B4NiSc [Pbam, #55] by r2SCAN meta-GGA → minimum B–B interatomic distance 1.71 Å, nearest-neighbour Ni–B distance 2.15 Å, nearest-neighbour Sc–B distance 2.47 Å
CrFLi2O2 [P-3m1, #164] by r²SCAN+U → nearest-neighbour Cr–O distance 1.99 Å, nearest-neighbour Li–F distance 2.02 Å
BaZnAm2S5 [I4/mcm] by r2SCAN meta-GGA → nearest-neighbour Zn–S distance 2.29 Å, nearest-neighbour Am–S distance 2.74 Å, nearest-neighbour Ba–S distance 3.35 Å
LiMn2(PO4)2 [P21] by r²SCAN+U → nearest-neighbour P–O distance 1.52 Å, nearest-neighbour Mn–O distance 1.92 Å, nearest-neighbour Li–O distance 1.98 Å
C14H15NO2 [P21, #4] by r²SCAN+rVV10 → nearest-neighbour H–N distance 1.01 Å, nearest-neighbour C–H distance 1.08 Å, minimum C–C interatomic distance 1.37 Å, nearest-neighbour C–O distance 1.42 Å
Bi2CaPd5 [I4/mmm, #139] by r2SCAN meta-GGA → nearest-neighbour Pd–Bi distance 2.76 Å, nearest-neighbour Ca–Pd distance 2.93 Å
Ba2NiAgN [P4/mmm] by r2SCAN meta-GGA → nearest-neighbour Ni–N distance 1.78 Å, nearest-neighbour Ba–N distance 2.90 Å, nearest-neighbour Ba–Ag distance 3.40 Å
Sc3Ni4Zn2 [C2/m] by r2SCAN meta-GGA → minimum Ni–Ni interatomic distance 2.37 Å, nearest-neighbour Ni–Zn distance 2.41 Å, nearest-neighbour Sc–Ni distance 2.56 Å
GdIn3S6 [P21/m] by r2SCAN meta-GGA → nearest-neighbour In–S distance 2.54 Å, nearest-neighbour Gd–S distance 2.77 Å
Ca12Rh5 [I4/m, #87] by r2SCAN meta-GGA → nearest-neighbour Ca–Rh distance 2.93 Å
La5MgY2 [Fmm2, #42] by r2SCAN meta-GGA → nearest-neighbour Y–Mg distance 3.40 Å, minimum La–La interatomic distance 3.41 Å
AgBi2Zr6 [P-62m, #189] by r2SCAN meta-GGA → nearest-neighbour Zr–Ag distance 2.75 Å, nearest-neighbour Zr–Bi distance 3.02 Å
NaRb3Te8U3 [R-3m, #166] by r²SCAN+rVV10 → nearest-neighbour U–Te distance 3.04 Å, nearest-neighbour Na–Te distance 3.25 Å, nearest-neighbour Rb–Te distance 3.59 Å
Au3Ga3La [Pmmn, #59] by r2SCAN meta-GGA → nearest-neighbour Au–Ga distance 2.55 Å, nearest-neighbour La–Au distance 3.23 Å
Au7Ca2Ge [P-4m2, #115] by r2SCAN meta-GGA → minimum Au–Au interatomic distance 2.66 Å, nearest-neighbour Au–Ge distance 2.79 Å, nearest-neighbour Ca–Au distance 3.11 Å
vanadium oxyphosphate [C2/m, #12] by r²SCAN+rVV10 → nearest-neighbour P–O distance 1.53 Å, nearest-neighbour V–O distance 1.55 Å
Al2Rh4ScTi [P4/mmm, #123] by r2SCAN meta-GGA → nearest-neighbour Rh–Al distance 2.62 Å, nearest-neighbour Ti–Rh distance 2.62 Å, nearest-neighbour Sc–Rh distance 2.68 Å
IrSc2Zn [P4/mmm, #123] by r2SCAN meta-GGA → nearest-neighbour Sc–Ir distance 2.79 Å, nearest-neighbour Sc–Zn distance 2.88 Å
CoNi2Pt [Cm, #8] by r2SCAN meta-GGA → nearest-neighbour Co–Ni distance 2.48 Å, minimum Ni–Ni interatomic distance 2.53 Å, nearest-neighbour Ni–Pt distance 2.56 Å
CsPS6Ta [P21/c, #14] by r²SCAN+rVV10 → nearest-neighbour P–S distance 1.98 Å, minimum S–S interatomic distance 2.07 Å, nearest-neighbour Ta–S distance 2.19 Å, nearest-neighbour Cs–S distance 3.45 Å
MgIn8 [I4/mmm] by r2SCAN meta-GGA → minimum In–In interatomic distance 3.25 Å, nearest-neighbour Mg–In distance 3.27 Å
Al5IrLaNi [Imm2, #44] by r2SCAN meta-GGA → nearest-neighbour Ni–Al distance 2.26 Å, nearest-neighbour Ir–Al distance 2.38 Å, nearest-neighbour La–Ni distance 3.24 Å
CeO6UV [P-31c, #163] by r²SCAN+U → nearest-neighbour V–O distance 2.02 Å, nearest-neighbour U–O distance 2.09 Å, nearest-neighbour Ce–O distance 2.42 Å
CuNi2Pt3 [P4/mmm, #123] by r2SCAN meta-GGA → nearest-neighbour Ni–Pt distance 2.60 Å, nearest-neighbour Pt–Cu distance 2.65 Å
RbTlAu2I4 [I222] by r²SCAN+rVV10 → nearest-neighbour Au–I distance 2.59 Å, nearest-neighbour Tl–I distance 3.49 Å, nearest-neighbour Rb–I distance 3.62 Å
RbCrSnO4 [Pm] by r²SCAN+U → nearest-neighbour Cr–O distance 2.01 Å, nearest-neighbour Sn–O distance 2.05 Å, nearest-neighbour Rb–O distance 2.86 Å
In5Sc6Ti [Cmmm, #65] by r2SCAN meta-GGA → nearest-neighbour Sc–In distance 2.96 Å, nearest-neighbour Sc–Ti distance 3.05 Å
Ta2VW3 [P4/mmm, #123] by r2SCAN meta-GGA → nearest-neighbour V–W distance 2.70 Å, nearest-neighbour Ta–W distance 2.77 Å
CuF6Pt [P-1, #2] by r2SCAN meta-GGA → nearest-neighbour Cu–F distance 1.90 Å, nearest-neighbour Pt–F distance 1.95 Å
F4InTl [C2/c, #15] by r2SCAN meta-GGA → nearest-neighbour In–F distance 2.03 Å, nearest-neighbour Tl–F distance 2.57 Å
In4Pd15Pt [P4/mmm, #123] by r2SCAN meta-GGA → minimum Pd–Pd interatomic distance 2.78 Å, nearest-neighbour Pd–Pt distance 2.78 Å, nearest-neighbour Pd–In distance 2.81 Å
IrMo5V6 [Immm, #71] by r2SCAN meta-GGA → nearest-neighbour V–Mo distance 2.62 Å, nearest-neighbour V–Ir distance 2.65 Å